Calculated properties

1. Ag2CoAl in P3m1, at 2.5 GPa: rev-vdW-DF2 net magnetic moment 0.25 μB/atom
2. MnZnSe2 in P-3m1: PBE net magnetic moment 1.24 μB/atom
3. Ta2Mo2GeSi7 in P4mm: PET-MAD-S 1.6 (machine-learned potential) elastic constant C44 189.0 GPa, Poisson's ratio (Hill average) 0.150, longitudinal speed of sound in a polycrystal 6.826 km/s, transverse speed of sound in a polycrystal 4.380 km/s, elastic Debye temperature 595.0 K
4. Co3O4 (cobalt(II,III) oxide) in Fd-3m: WC (remark: doubtful: the run may have ended in a false, metastable or unconverged electronic or spin state) net magnetic moment 0.43 μB/atom
5. Ta7NbC2N2 in Pm, (010) plane strained biaxially by -1.2%: LDA density of states within about 0.4 eV of the Fermi level 0.366 states/eV per atom
6. Fe13Sn3 in Pm-3m, at 2.5 GPa: PBEsol net magnetic moment 1.75 μB/atom
7. Zr4CN3 in R-3m, under biaxial strain of +1.5% in the (10-10) plane, other dimensions fixed: PET-OMAD-S (machine-learned potential) energy relative to the unstrained cell 9.018 meV/atom, mean in-plane stress, positive in tension 7.802 GPa
8. TaNbV2O10 in P4: PBEsol (remark: doubtful) mean electron effective mass 0.94 m_e
9. ZrTaSiGe in Pmm2: r2SCAN formation energy -0.34 eV/atom
10. SnSe (tin selenide), nanosheet: PBEsol ionization energy 4.20 eV
11. Ca3Ru2O7 (bilayer calcium ruthenate) in I4/mmm: MACE-MPA-0 (machine-learned potential) (remark: without LO-TO splitting) highest zone-center phonon frequency 677 cm-1
12. ZrTi3Si8 in Amm2, uniaxially strained by +1.5% along [100]: r2SCAN longest distance from Si to its first shell of neighbours 3.175 Å, mean transverse strain -0.373 %